DFT results

thermal ALD of rhodium films on Rh(111) from the β-diketonate precursor Rh(acac)(CO)₂ with H₂O as the second reactant, doses: 10 Pa for 2 s then 100 Pa for 10 s, with 5 s purges, acac: acetylacetonate
functional: a mean-field microkinetic model on RPBE//rev-vdW-DF2 (worse than guessing on published processes)
remark: this model missed its lab check; the model has no sink for the precursor's carbon, so any that stays limits growth; saturation is unsure, as dense layers rebuild the surface; no growth of Rh, with solid C favoured; that may be false, as this functional puts deposition too far uphill; not yet steady
net Rh growth per cycle at 100 °C: 0.00 atoms/nm²

AB-type thermal ALD process (A = Rh(acac)3, B = SiH₃N(CH₃)₂) for RhSi on Si-terminated MnP-type RhSi(011) (lattice constants b < a < c), doses: 10 Pa for 2 s then 100 Pa for 10 s, with 5 s purges, acac: acetylacetonate
functional: a mean-field microkinetic model on r2SCAN+rVV10//rev-vdW-DF2 (worse than guessing on published processes)
remark: this model missed its lab check; growth from the precursor alone may be false; the model has no sink for the precursor's carbon, so any that stays limits growth; no growth of RhSi, with solid C favoured; that may be false, as this functional puts deposition too far uphill; not yet steady
net Rh growth per cycle at 200 °C: 0.00 atoms/nm²
net Si growth per cycle at 200 °C: 0.00 atoms/nm²